First-principles data

We ran r2SCAN+U+rVV10 shifted to the HSE06 gap on RbMnRuCl6 in P312 and found that its refractive index at long wavelengths is 1.81, its electronic permittivity is 3.26, its refractive index at 589 nm is 1.92, its birefringence at long wavelengths is 0.072, its birefringence at 589 nm is 0.253 and its onset of direct absorption at 1 per μm is 2.03 eV.
We ran r2SCAN+rVV10 on C6H5ClN2O2 in P-1 and found that its field gradient Vzz (Cl) is 34.8 ×10²¹ V/m², its field gradient's asymmetry (Cl) is 0.18, its quadrupole coupling size (Cl) is 68.8 MHz and its highest NQR line (Cl) is 34.6 MHz.
When Zn(BF4)2 in C2/c is calculated with r2SCAN+rVV10 shifted to the HSE06 gap, the onset of direct absorption at 1 per μm is 9.38 eV, the computed onset above band gap is 0.50 eV, the onset of direct absorption at 10 per μm is 10.11 eV, the direct absorption at 589 nm is 0.00 per μm and the efficiency of an ideal solar cell 0.5 μm thick by direct absorption is 0.0 %.
When Ba2CuGa2 in C2/m is calculated with r²SCAN, the nearest neighbours (Ga–Ga) is 2.46 Å, the nearest neighbours (Cu–Ga) is 2.50 Å, the nearest neighbours (Ba–Cu) is 3.29 Å and the nearest neighbours (Ba–Ga) is 3.31 Å.